{"formula": "cesium iron cobalt arsenide CsFe6Co14As6", "sg": "P-3m1", "xc": "r²SCAN", "mass density [g/cm³]": 7.65, "energy above the convex hull of competing phases [meV/atom]": 174, "atomization energy per atom [eV/atom]": 4.20, "Fermi-level density of states [per eV per atom]": 0.36}
{"formula": "BeAl2SiN4", "sg": "Pc", "case": "Co_{i}", "xc": "r2SCAN, against HSE06's band edges", "position of the defect's donor level below E_CBM [eV]": 2.35, "E_A − E_V [eV]": 4.57, "distance of the deepest charge transition level from the closer band edge [eV]": 2.35}
{"formula": "ScInAl2O6", "sg": "P21/m", "xc": "r²SCAN", "elastic shear modulus [GPa]": 79, "Young's modulus E [GPa]": 204}
{"formula": "BaMn3Co8Ge3As2", "sg": "P-4m2", "xc": "r²SCAN", "V/N [Å3/atom]": 14.6}
{"formula": "Ru2Se3S", "sg": "P21", "xc": "r2SCAN+rVV10", "E_f [eV/atom]": -0.57}
{"formula": "Ge3SbTe5", "sg": "P3m1", "xc": "r2SCAN+rVV10", "V/N [Å3/atom]": 28.6}
{"formula": "Cs3Sc2H9", "sg": "R-3c", "xc": "r²SCAN", "E_f [eV/atom]": -0.39}
{"formula": "barium aluminum germanide BaAl3Ge", "sg": "P4/mmm", "xc": "r²SCAN", "mass density [g/cm³]": 4.09, "energy above the convex hull of competing phases [meV/atom]": 48, "atomization energy per atom [eV/atom]": 3.68, "Fermi-level density of states [per eV per atom]": 0.28}
{"formula": "Cu3MoAsSe3", "sg": "I-43m", "xc": "r²SCAN", "V/N [Å3/atom]": 21.8}
{"formula": "titanium tantalum carbide TiTaC", "sg": "P-1", "xc": "r²SCAN", "bulk elastic modulus [GPa]": 205}
{"formula": "BiSc3(BO3)4", "sg": "R32", "xc": "r²SCAN", "V/N [Å3/atom]": 11.0}
{"formula": "calcium yttrium oxide CaY2O4", "sg": "Fd-3m", "case": "H_{i}", "xc": "the study of a defect in DD-RSH-CAM (with r2SCAN's lattice and size correction)", "donor ionisation energy E_C − E_D calculated with DD-RSH-CAM [eV]": 2.05, "DD-RSH-CAM acceptor ionisation energy of the defect, measured from the valence band edge [eV]": 5.28, "deepest defect level from the nearest band edge (DD-RSH-CAM) [eV]": 2.05, "DD-RSH-CAM formation energy of H_i⁺ at the VBM referenced to H2 gas [eV]": -3.21}